{"compound": "orthorhombic titanium monosilicide", "space_group": "Pnma", "system": "Ru(Ti) center, rich limits set by the pure elements or spontaneous vacancies, ignoring other compounds", "method": "DFT-r2SCAN", "remark": "not checked against measurements", "dissolution energy of Ru from bulk Ru (Ti-rich) [eV]": 1.54, "dissolution energy of Ru from bulk Ru (Si-rich) [eV]": -0.07}
{"compound": "orthorhombic zirconium disilicide", "space_group": "Cmcm", "system": "F trapped at a vacancy of Si, the lowest of the inequivalent Si sites, F next to 2 Zr and 3 Si, including the vacancy's formation, F taken from F2 gas, removed Si referred to the pure element", "method": "RPBE on rescaled r²SCAN geometries", "remark": "not checked against measurements", "heat of solution without zero-point correction [eV]": -1.33, "solution energy including r2SCAN zero-point energy [eV]": -1.32}
{"compound": "Mo3Al", "space_group": "Pm-3n", "system": "Ar trapped at a vacancy of Mo, Ar next to 6 Mo and 4 Al, including the vacancy's formation, Ar taken from Ar gas, removed Mo referred to the pure element", "method": "PBEsol on rescaled r²SCAN geometries", "remark": "not checked against measurements", "heat of solution without zero-point correction [eV]": 8.81, "solution energy including r2SCAN zero-point energy [eV]": 8.85}
{"compound": "interstitial Pt solute atom in hydrogen-containing amorphous silicon nitride (SiN:H, 20% H)", "system": "charge +4, Fermi level at mid-gap, mean over cells' lowest sites", "method": "HSE06 on r²SCAN geometries", "remark": "not checked against measurements; the glass is a bond-switching model; charge or spin leaves the guest in some cells; the guest binds to a flaw of the glass in some cells", "solution energy with a gas-phase Pt atom as reference [eV]": 3.34}
{"compound": "interstitial Fe in fluorinated silica glass (SiOF) containing 7% F", "system": "charge -1, Fermi level at mid-gap, mean over cells' lowest sites", "method": "DFT-r2SCAN", "remark": "not checked against measurements; the glass is a bond-switching model", "E_sol (ref. bulk Fe) [eV]": 5.49, "solution energy with a gas-phase Fe atom as reference [eV]": 0.87}
{"compound": "RhSi", "space_group": "Pnma", "system": "Cu on Rh's site, rich limits set by the pure elements or spontaneous vacancies, ignoring other compounds", "method": "RPBE on r²SCAN geometries", "remark": "not checked against measurements", "dissolution energy of Cu from bulk Cu (Rh-rich) [eV]": 1.55, "dissolution energy of Cu from bulk Cu (Si-rich) [eV]": -0.03}
{"compound": "amorphous HfAl2O5", "system": "one Kr atom, at one cell's lowest site, centred 0.84 Å from the nearest atom of the undisturbed glass, closest contact Kr to O 2.70 Å", "method": "r²SCAN+rVV10", "remark": "not checked against measurements; a learned potential made the glass; bonds of the glass change", "binding energy of the dissolved species in the host (free gas as zero, negative if bound) [eV]": 1.42, "ZPE term in the dissolution energy [eV]": 0.03}
{"compound": "cubic IrAl", "space_group": "Pm-3m", "system": "Ge(Al) center", "method": "RPBE on r²SCAN geometries", "remark": "not checked against measurements", "solution energy of Ge relative to bulk Ge and bulk Al [eV]": 2.53}
{"compound": "amorphous GeSe2 network", "system": "one triplet O2 molecule, at one cell's lowest site, centred 3.42 Å from the nearest atom of the undisturbed glass, closest contact O to Se 3.30 Å", "method": "r²SCAN+rVV10", "remark": "not checked against measurements; a learned potential made the glass; the search can miss sites where the gas takes an electron or reacts", "binding energy of the dissolved species in the host (free gas as zero, negative if bound) [eV]": -0.26, "ZPE term in the dissolution energy [eV]": 0.02}
{"compound": "amorphous Y2O3 network", "system": "one N2 molecule, at one cell's lowest site, centred 1.73 Å from the nearest atom of the undisturbed glass, closest contact N to O 2.33 Å", "method": "rev-vdW-DF2 on r²SCAN+rVV10 geometries", "remark": "not checked against measurements; a learned potential made the glass; bonds of the glass change", "binding energy of the dissolved species in the host (free gas as zero, negative if bound) [eV]": 0.84}
{"compound": "Ir atom dissolved interstitially in amorphous ZrSiO4", "system": "charge +2, Fermi level at mid-gap, mean over cells' lowest sites", "method": "DD-PBE0 on r²SCAN geometries", "remark": "not checked against measurements; a learned potential made the glass", "solution energy with a gas-phase Ir atom as reference [eV]": -3.69}
{"compound": "hexagonal zirconium boride", "space_group": "P6/mmm", "system": "Au(B) center", "method": "DFT-r2SCAN", "remark": "not checked against measurements; may not be converged with the cell's size", "solution energy of Au relative to bulk Au and bulk B [eV]": 4.78}
{"compound": "Ti2AlC", "space_group": "P63/mmc", "system": "Re on Ti's site", "method": "optB86b-vdW on r²SCAN geometries", "remark": "not checked against measurements", "solution energy of Re relative to bulk Re and bulk Ti [eV]": 0.78}
{"compound": "Ni3Si", "space_group": "Pm-3m", "system": "In on Si's site, rich limits set by the pure elements or spontaneous vacancies, ignoring other compounds", "method": "DFT-r2SCAN", "remark": "not checked against measurements", "dissolution energy of In from bulk In (Ni-rich) [eV]": 0.27, "dissolution energy of In from bulk In (Si-rich) [eV]": 2.01}
{"compound": "interstitial Ni atom in a-SiO2 with an OH:Si ratio of 1:6", "system": "charge +2, Fermi level at mid-gap, mean over cells' lowest sites", "method": "PBEsol on r²SCAN geometries", "remark": "not checked against measurements; the glass is a bond-switching model", "E_sol (ref. bulk Ni) [eV]": 4.39, "solution energy with a gas-phase Ni atom as reference [eV]": -1.07}
{"compound": "cubic OsAl", "space_group": "Pm-3m", "system": "Re(Al) center, rich limits set by the pure elements or spontaneous vacancies, ignoring other compounds", "method": "DFT-r2SCAN", "remark": "not checked against measurements", "dissolution energy of Re from bulk Re (Os-rich) [eV]": -0.05, "dissolution energy of Re from bulk Re (Al-rich) [eV]": 0.83}
{"compound": "Mo atom dissolved interstitially in amorphous Y2O3", "system": "charge +6, Fermi level at mid-gap, mean over cells' lowest sites", "method": "r²SCAN+rVV10 on r²SCAN geometries", "remark": "not checked against measurements; a learned potential made the glass; the glass settled further in some cells", "E_sol (ref. bulk Mo) [eV]": 2.22, "solution energy with a gas-phase Mo atom as reference [eV]": -3.76}
{"compound": "cubic hafnium(IV) carbide", "space_group": "Fm-3m", "system": "Si(C) center, rich limits set by the pure elements or spontaneous vacancies, ignoring other compounds", "method": "DFT-r2SCAN", "remark": "not checked against measurements", "dissolution energy of Si from bulk Si (Hf-rich) [eV]": 1.97, "dissolution energy of Si from bulk Si (C-rich) [eV]": 3.41}
{"compound": "Mo2C", "space_group": "Pbcn", "system": "interstitial Zn", "method": "RPBE on r²SCAN geometries", "remark": "not checked against measurements", "dissolution energy of Zn, referenced to bulk Zn [eV]": 4.48}
{"compound": "Rh atom dissolved interstitially in amorphous Ge2As3Se5", "system": "charge +1, Fermi level at mid-gap, mean over cells' lowest sites", "method": "PBEsol on r²SCAN geometries", "remark": "not checked against measurements; a learned potential made the glass; the guest binds to a flaw of the glass in some cells", "E_sol (ref. bulk Rh) [eV]": -0.22, "solution energy with a gas-phase Rh atom as reference [eV]": -6.89}
{"compound": "RuTi", "space_group": "Pm-3m", "system": "Ga on Ti's site", "method": "RPBE on r²SCAN geometries", "remark": "not checked against measurements", "solution energy of Ga relative to bulk Ga and bulk Ti [eV]": 0.25}
{"compound": "cubic nickel disilicide", "space_group": "Fm-3m", "system": "Sc(Ni) center", "method": "RPBE on r²SCAN geometries", "remark": "not checked against measurements", "solution energy of Sc relative to bulk Sc and bulk Ni [eV]": 2.89}
{"compound": "tetragonal tungsten silicide", "space_group": "I4/mmm", "system": "C trapped at a vacancy of Si, C next to 1 Si and 4 W, including the vacancy's formation, C taken from diamond, removed Si referred to the pure element", "method": "DFT-r2SCAN", "remark": "not checked against measurements; vacancy energies converge slowly with the cell's size in this crystal", "heat of solution without zero-point correction [eV]": 3.76}
{"compound": "RuAl", "space_group": "Pm-3m", "system": "Hf on Ru's site, rich limits set by the pure elements or spontaneous vacancies, ignoring other compounds", "method": "DFT-r2SCAN", "remark": "not checked against measurements", "dissolution energy of Hf from bulk Hf (Ru-rich) [eV]": 0.24, "dissolution energy of Hf from bulk Hf (Al-rich) [eV]": -1.18}